DFT results

A complex of Mg substituting for In and Ti substituting for In (Mg_In–Ti_In) in cubic indium oxide (charge +1, spin 1/2, on the In site with 6 O at a mean 2.18 Å and the In site with 6 O at a mean 2.19 Å, about C1 symmetry, nucleus: In with 6 O at 2.10 to 2.48 Å, 4.6 Å from the atom with the most spin) was studied in PBEsol on HSE06 geometries (remark: a lower, rearranged state exists; the isotropic part lacks core polarization), where its indium-115 isotropic HFC constant equals -71.7 MHz and its anisotropic ¹¹⁵In hyperfine interaction constant b (A∥ = a + 2b) equals 3.28 MHz.